periclase (magnesium oxide), osmium replacing magnesium, charge +1, spin 1/2, about D4h symmetry, nucleus: Os with 6 O at 2.07 to 2.14 Å, part of the defect and with the most spin | DD-PBE0 on HSE06 geometries (remark: transition-metal guests' couplings missed their lab check; the orbital term is left out, and may be large; the isotropic part lacks core polarization) | axial part b of the ¹⁸⁹Os hyperfine interaction (A∥ = a_iso + 2b): -86.9 MHz